compound; symmetry; method; remark; result
Li4Si2SeS5; Cm; PET-OMAD-S (machine-learned potential); -; "shear modulus (Hill average) 15.90 GPa; Young's modulus (Hill average) 41.58 GPa; highest zone-centre vibration of the computed cell 580.5 cm⁻¹; energy of mixing from Li2SiS3 and Li2SiSe3 in the Cmc21 structure 1.015 meV/atom; Poisson's ratio (Hill average) 0.307; longitudinal speed of sound in a polycrystal 5.027 km/s"
Ca2Au2Zn; P4/mbm; PET-MAD-S 1.6 (machine-learned potential); -; "shear modulus (Hill average) 16.87 GPa; Young's modulus (Hill average) 45.77 GPa; elastic constant C11 59.10 GPa; elastic constant C12 50.14 GPa; elastic constant C13 45.26 GPa; elastic constant C33 81.46 GPa"
LaLuO3; C2/m; r²SCAN; -; "shear modulus (Hill average) 46.81 GPa; Young's modulus (Hill average) 125.4 GPa; Poisson's ratio (Hill average) 0.340; longitudinal speed of sound in a polycrystal 4.858 km/s; transverse speed of sound in a polycrystal 2.394 km/s; elastic Debye temperature 326.6 K"
Mg4Pd5Bi; P4/mmm; MACE-MPA-0 (machine-learned potential); -; "shear modulus (Hill average) 28.04 GPa; Young's modulus (Hill average) 76.17 GPa; elastic constant C11 105.6 GPa; elastic constant C12 82.61 GPa; elastic constant C13 75.78 GPa; elastic constant C33 127.2 GPa"
FeCoPt6Ni6; Cm; EAM (force field); -; "shear modulus (Hill average) 58.35 GPa; Young's modulus (Hill average) 158.7 GPa; highest zone-centre vibration of the computed cell 285.5 cm⁻¹; energy of mixing from CoPt3Ni3 and FePt3Ni3 in the R3m structure -1.546 meV/atom; Poisson's ratio (Hill average) 0.360; longitudinal speed of sound in a polycrystal 4.166 km/s"
Hf5ZrP2As2; Amm2; PET-OMat-S (machine-learned potential); doubtful: it relaxed to a cell whose proportions differ from the given one's by over 8%; "shear modulus (Hill average) 37.75 GPa; Young's modulus (Hill average) 103.0 GPa; highest zone-centre vibration of the computed cell 340.0 cm⁻¹; energy of mixing from Hf3PAs and Zr3PAs in the Cmcm structure 6.450 meV/atom; Poisson's ratio (Hill average) 0.365; longitudinal speed of sound in a polycrystal 4.197 km/s"
Ba4PtAg2; C2/m; MACE-MPA-0 (machine-learned potential); -; "shear modulus (Hill average) 9.87 GPa; Young's modulus (Hill average) 25.05 GPa; Poisson's ratio (Hill average) 0.269; longitudinal speed of sound in a polycrystal 2.366 km/s; transverse speed of sound in a polycrystal 1.331 km/s; elastic Debye temperature 128.0 K"
SnGe5Si2; I-4; GFN1-xTB (tight binding); -; "shear modulus (Hill average) 34.26 GPa; Young's modulus (Hill average) 89.04 GPa; elastic constant C11 108.3 GPa; elastic constant C12 56.18 GPa; elastic constant C13 57.10 GPa; elastic constant C33 108.2 GPa"
Li2YLuS4; I-4m2; PET-OMAD-S (machine-learned potential); -; "shear modulus (Hill average) 34.68 GPa; Young's modulus (Hill average) 86.39 GPa; highest zone-centre vibration of the computed cell 295.9 cm⁻¹; energy of mixing from LiLuS2 and LiYS2 in the I41/amd structure 5.893 meV/atom; Poisson's ratio (Hill average) 0.245; longitudinal speed of sound in a polycrystal 4.852 km/s"
RbClF; I4/mmm; PBEsol; -; "shear modulus (Hill average) 9.35 GPa; Young's modulus (Hill average) 24.62 GPa; elastic constant C11 34.36 GPa; elastic constant C12 16.48 GPa; elastic constant C13 10.28 GPa"
NiCoRuSi2; Pmma; MACE-MPA-0 (machine-learned potential); -; "shear modulus (Hill average) 77.19 GPa; Young's modulus (Hill average) 206.9 GPa; highest zone-centre vibration of the computed cell 355.0 cm⁻¹; Poisson's ratio (Hill average) 0.340; longitudinal speed of sound in a polycrystal 6.630 km/s; transverse speed of sound in a polycrystal 3.263 km/s"
HfTi2Ge2; P4/mbm; PET-OMAD-S (machine-learned potential); -; "shear modulus (Hill average) 82.21 GPa; Young's modulus (Hill average) 202.9 GPa; elastic constant C11 260.4 GPa; elastic constant C12 69.31 GPa; elastic constant C13 76.36 GPa; elastic constant C33 190.0 GPa"
Hf2Zr2GaSi; C2; PET-MAD-S 1.6 (machine-learned potential); -; "shear modulus (Hill average) 69.46 GPa; Young's modulus (Hill average) 170.6 GPa; highest zone-centre vibration of the computed cell 301.7 cm⁻¹; energy of mixing from Zr4GaSi and Hf4GaSi in the I422 structure 2.963 meV/atom; Poisson's ratio (Hill average) 0.228; longitudinal speed of sound in a polycrystal 4.676 km/s"
Sc2IrCoGa4; Amm2; PET-OMat-S (machine-learned potential); -; "shear modulus (Hill average) 37.08 GPa; Young's modulus (Hill average) 100.1 GPa; Poisson's ratio (Hill average) 0.349; longitudinal speed of sound in a polycrystal 4.527 km/s; transverse speed of sound in a polycrystal 2.179 km/s; elastic Debye temperature 286.6 K"
Cd2Sc3Ag; P4/mmm; MACE-MPA-0 (machine-learned potential); -; "shear modulus (Hill average) 32.44 GPa; Young's modulus (Hill average) 83.70 GPa; elastic constant C11 89.31 GPa; elastic constant C12 53.77 GPa; elastic constant C13 57.21 GPa; elastic constant C33 83.42 GPa"
MnPt6Ni5; P2/m; MACE-MPA-0 (machine-learned potential); -; "shear modulus (Hill average) 81.88 GPa; Young's modulus (Hill average) 217.5 GPa; Poisson's ratio (Hill average) 0.328; longitudinal speed of sound in a polycrystal 4.554 km/s; transverse speed of sound in a polycrystal 2.303 km/s; elastic Debye temperature 321.9 K"